Simulation summary

| crystal | symmetry | method | result |
|---|---|---|---|
| Rh5Ge7 | I4mm, no. 107 | r2SCAN | unscreened Drude plasma energy 2.71 eV; lowest principal unscreened plasma frequency 2.61 eV; position of the lowest plasmon resonance 19.55 eV; α_s (opaque sample) 46 %; light transmittance τ_v of a 10 nm layer 20 %; hyperbolic bandwidth 0.00 eV |
| Fr2GdF6 | P-62m, no. 189 | r2SCAN | unscreened Drude plasma energy 0.63 eV; lowest principal unscreened plasma frequency 0.29 eV; position of the lowest plasmon resonance 0.91 eV; extent of the optically clear region above the plasmon energy 0.12 eV; α_s (opaque sample) 91 %; light transmittance τ_v of a 10 nm layer 99 % |
| Ag3Au3Sn2 | C2/m, no. 12 | r2SCAN | unscreened Drude plasma energy 6.62 eV; lowest principal unscreened plasma frequency 6.43 eV; position of the lowest plasmon resonance 9.88 eV; −ε_1/ε_2 at 633 nm 0.72; α_s (opaque sample) 26 %; light transmittance τ_v of a 10 nm layer 21 % |
| Zr2Ni2Cu2GaAl | P-4m2 | r2SCAN | unscreened Drude plasma energy 3.41 eV; position of the lowest plasmon resonance 15.40 eV; α_s (opaque sample) 48 %; light transmittance τ_v of a 10 nm layer 33 %; hyperbolic bandwidth 0.00 eV; average imaginary part of the interband relative permittivity (800–2500 nm) 32 |